Simulation summary

When the etch step (*Si)3Si• + CH3Cl(g) → (*Si)3SiCl + CH3(g) (the dangling bond taking Cl from CH3Cl) on Si(111), with one H on each top Si atom (1.15 nm² cell) is calculated with HSE06-D3(BJ)//r²SCAN+rVV10 with a ωB97M-V cluster correction (remark: r2SCAN+rVV10 missed its lab check on barriers; semilocal DFT tends to lower or remove radicals' barriers), the E_act (adsorbed reactants → TS) is 0.58 eV, the ETS (relative to separated reactants) is 0.34 eV, the reverse activation energy relative to the adsorbed products is 0.97 eV and the overall Ea (max. rise from any state to a later one, incl. desorption) is 0.58 eV. When the reaction O-Mo(NtBu)2(NMe2)* + H2O → O-Mo(NtBu)2(OH)* + HNMe2 (co-reactant's ligand exchange; following O-H* + Mo(NtBu)2(NMe2)2 → O-Mo(NtBu)2(NMe2)* + HNMe2; the grafted Mo is bonded to one O of the surface) on α-cristobalite SiO2(101) with 4.9 Q3 silanols (single Si-OH) per nm² (1.63 nm² cell) is calculated with rev-vdW-DF2//r²SCAN+rVV10 (remark: r2SCAN+rVV10 missed its lab check on barriers), the barrier height referenced to the adsorbed state is 0.50 eV, the TS energy vs. separated reactants is -0.19 eV, the reverse activation energy from the adsorbed products is 0.46 eV and the effective energy barrier including the desorption step (largest climb from any state to any later state) is 0.81 eV.